## Mn3(AsO4)2 in I-4, #82, temperature: 300
HSE06 results
remark: without scattering by spins
phonon thermal conductivity in the direction of highest conductivity at 300 K from HSE06 Boltzmann transport calculations: 1.64 W/m·K
average lattice thermal conductivity without isotope scattering at 300 K from the Boltzmann transport equation using HSE06: 1.42 W/m·K
BTE-calculated a-axis lattice thermal conductivity κL at T = 300 K at the HSE06 level: 1.64 W/m·K
b-axis lattice thermal conductivity at 300 K (HSE06, phonon BTE): 1.64 W/m·K
lattice thermal conductivity along the c axis at 300 K (BTE, HSE06): 0.97 W/m·K

## Ag2HgGeS4 in Pc, #7
perturbation theory (r2SCAN) results
optical dielectric constant (AMSET input): 7.3

## ordered CaSe0.75S0.25 in R3m, #160
r2SCAN+rVV10 results
aa component of the lattice thermal conductivity tensor at 300 K (BTE with r2SCAN force constants): 4.99 W/m·K
BTE-calculated b-direction phonon thermal conductivity κph at 300 K in r2SCAN: 4.99 W/m·K
lattice thermal conductivity along [001] at 300 K obtained by solving the BTE with r2SCAN force constants: 2.95 W/m·K
mean free path above which phonons carry half of the heat at 300 K (Boltzmann transport, r²SCAN): 16.4 nm
directionally averaged lattice thermal conductivity κl at 300 K for a monoisotopic composition (Peierls–Boltzmann equation, r2SCAN): 4.37 W/m·K
proportion of heat-carrying phonon scattering due to four-phonon interactions in an r2SCAN BTE calculation at 300 K: 12.1 %

## ordered Hg0.5Cd0.5O in C2/m, #12, temperature: 300
Boltzmann equation in the hybrid HSE06 results
remark: relaxed again into space group R-3m
HSE06-BTE ⟨κl⟩ at 300 K: 8.95 W/m·K
lowest principal lattice thermal conductivity (LTC) at 300 K from an HSE06 phonon BTE calculation: 7.22 W/m·K
anisotropy factor κ_lat(max)/κ_lat(min) at T = 300 K from the BTE with the HSE06 hybrid functional: 1.72
HSE06-BTE average phonon linewidth normalized by frequency at 300 K: 3.37 %
relative coherence contribution to the lattice thermal conductivity at 300 K (BTE, HSE06): 1.73 %

## Al6C3N2 in R-3m, #166
r2SCAN results
formation energy: -0.68 eV/atom

## LiScSeS in R3m, #160
r2SCAN results
high-frequency dielectric constant ε∞ (r2SCAN): 6.71

## Sc2SbTe in P-6m2
r2SCAN results
formation energy: -1.27 eV/atom

## CdIn4P4Se in R3m, #160
r2SCAN+rVV10 results
K0: 67 GPa